With PET-OMat-S (machine-learned potential), we obtain for TaMoFe4 [P-3m1, No. 164] a compression modulus of 156 GPa.
With PBEsol+D3(BJ), we obtain for a neutral Zn vacancy (site 3 of 3) in Mg2Zn3Se3Te2 [Cm] (30-atom cell) (remark: doubtful) a total magnetization of the cell of 0.478 μB and a max. atomic spin moment m_s of 0.133 μB.